First-principles data

Calculations on In-doped monoclinic ZrO2 (P21/c) with In on 12.5% of cation sites and charge-compensating vacancies on 3.12% of O sites (σ = 0, single SQS configuration, Zr28In4O62) with r2SCAN+rVV10 (remark: not checked against measurements) yield a shortest pseudocubic lattice parameter of 5.168 angstrom, an intermediate edge length of the pseudocubic cell of 5.203 angstrom and a longest pseudocubic lattice constant of 5.333 angstrom.

Calculations on the reaction MoO2Br2 → MoO2Br* + Br* at a full inhibitor layer of bis(dimethylamino)dimethylsilane (bound by SiMe2(NMe2)2 + H* → SiC4H12N* + C2H7N; 1.8 per nm²), less one molecule per cell, on amorphous Al2O3 with 7.2 OH per nm² (1.11 nm² cell, gas at 10 Pa) with transition-state theory on rev-vdW-DF2//r2SCAN+rVV10 (remark: not checked against measurements; one patch of a glass that a learned potential made; the product can fall back, so it assumes a further step that takes 1 s; the slab has a lower form; with estimated vibrations) yield a log10 of the net rate per site in s⁻¹ at 250 °C, for this reaction in the absence of competing ones of -7.5, a log10 of the net rate per site in s⁻¹ at 400 °C, for this reaction in the absence of competing ones of -9.0 and a log10 of the net rate per site in s⁻¹ at 550 °C, for this reaction in the absence of competing ones of -9.9.